{"formula": "orthorhombic PtCaGe", "sg": "Pnma", "xc": "GGA-PBEsol", "net magnetic moment μ [μ_B/atom]": 0.00}
{"formula": "orthorhombic Pd₂Ta", "sg": "Immm", "xc": "GGA-PBEsol", "square-wire resistivity ρ (w = 8 nm, T = 300 K) [uOhm cm]": 18.9}
{"formula": "Pd5TlAs", "sg": "P4/mmm", "xc": "GGA-PBEsol", "square-wire resistivity ρ (w = 8 nm, T = 300 K) [uOhm cm]": 38.4}
{"formula": "ZrCuSn2", "sg": "P4/nmm", "xc": "phonons alone in r²SCAN, at 300 K", "electron mean free path λ (300 K) [nm]": 5.8}